Formula  System  Functional  Remark  Result
bare (110) face of tungsten  reaction HfCp(NMe2)3 → C11H22HfN3* + H* (by C-H scission; HfCp(NMe2)3 = (cyclopentadienyl)tris(dimethylamido)hafnium) at a full inhibitor layer of aniline (bound by aniline → C6H6N* + ½ H2; 2.7 per nm²), simulation cell cross-section 1.48 nm²  optB88-vdW//r²SCAN+rVV10  not checked against measurements; a product has no bond to the surface, and might desorb  reaction energy (from the separated reactants to the adsorbed products) -0.15 eV
Si3N4 (amorphous, 4.3 F and 4.3 NH per nm² of surface)  reaction N-H* + Ru(PhEt)(Et-chd) → N-Ru(Et-chd)(PhEt·H)* (Ru(PhEt)(Et-chd) = (1-ethyl-1,4-cyclohexadiene)(ethylbenzene)ruthenium), simulation cell cross-section 1.16 nm²  rev-vdW-DF2//r²SCAN+rVV10  not checked against measurements; its edge-sharing tetrahedra may be unusually reactive; one patch of a glass that a learned potential made; the slab has a lower form  reaction energy (from the separated reactants to the adsorbed products, with the surface annealed) 0.04 eV
methylated amorphous SiO2 (a model of SiOCH), with 2.8 Si-CH3 and 1.4 OH per nm²  reaction O-[C3H9Si]* + Cu(hfac)2 → O-Cu(hfac)* + [C3H9Si]hfac (Cu(hfac)2 = bis(hexafluoroacetylacetonato)copper) at a full inhibitor layer of (dimethylamino)trimethylsilane (bound by SiMe3(NMe2) + H* → SiC3H9* + C2H7N; 0.7 per nm²), 1.45 nm² cell  rev-vdW-DF2//r²SCAN+rVV10  not checked against measurements; one patch of a glass that a learned potential made; the slab may have a lower form  reaction energy (from the separated reactants to the adsorbed products) 0.38 eV; reaction energy (from the separated reactants to the separated products) 1.22 eV
clean (100) surface of TiN  reaction C4H10O3P* + H2 → BuPO3H2 + H* at a full inhibitor layer of butylphosphonic acid (bound by BuPO3H2 → PC4H10O3* + ½ H2; 5.6 per nm²), simulation cell cross-section 1.78 nm²  rev-vdW-DF2//r²SCAN+rVV10  r2SCAN+rVV10 missed its lab check on layers' densities and losses  reaction energy (from the separated reactants to the adsorbed products) 2.24 eV; reaction energy (from the separated reactants to the separated products) 3.61 eV; desorption energy of the gaseous product 1.37 eV
amorphous HfO2 with 6.7 OH per nm²  reaction CoCp2 → Co(C5H5)* + C5H5* (CoCp2 = bis(cyclopentadienyl)cobalt), 1.19 nm² cell  optB88-vdW//r²SCAN+rVV10  not checked against measurements; a structure isn't fully relaxed; its electronic state is in doubt; one patch of a glass that a learned potential made  reaction energy (from the separated reactants to the adsorbed products) 0.65 eV
native oxide of Co metal (wurtzite CoO(0001) model, 5.7 bridging OH groups per nm²)  reaction O-H* + HfCp(NMe2)3 → O-Hf(C5H5)(NMe2)2* + HNMe2 (HfCp(NMe2)3 = (cyclopentadienyl)tris(dimethylamido)hafnium), simulation cell cross-section 1.40 nm²  rev-vdW-DF2//r²SCAN+rVV10  not checked against measurements; this method nearly closes the oxide's gap  reaction energy (from the separated reactants to the adsorbed products) -2.65 eV; reaction energy (from the separated reactants to the separated products) -2.18 eV; desorption energy of the gaseous product 0.47 eV
bare Ru(0001)  reaction Ru(acac)2(CO)2 → Ru(acac)2(CO)* + CO* (Ru(acac)2(CO)2 = bis(acetylacetonato)dicarbonylruthenium) at a full inhibitor layer of acetic acid (bound by AcOH → C2H3O2* + ½ H2; 7.6 per nm²), less one molecule per cell,, 1.57 nm² cell  r²SCAN+rVV10  not checked against measurements; the inhibitors move aside, over an unknown barrier  reaction energy (from the separated reactants to the adsorbed products) 0.71 eV
amorphous MoO3 with 4.1 OH per nm² (a model of molybdenum's native oxide)  reaction [C4H12NSi]* + Ru(tmm)(CO)3 → [C4H12NSi]Ru(tmm)(CO)2* + CO (Ru(tmm)(CO)3 = tricarbonyl(trimethylenemethane)ruthenium) at a full inhibitor layer of bis(dimethylamino)dimethylsilane (bound by SiMe2(NMe2)2 + H* → SiC4H12N* + C2H7N; 2.0 per nm²), less one molecule per cell,, 1.46 nm² cell  optB88-vdW//r²SCAN+rVV10  not checked against measurements; one patch of a glass that a learned potential made  reaction energy (from the separated reactants to the adsorbed products) 0.22 eV; reaction energy (from the separated reactants to the separated products) 0.49 eV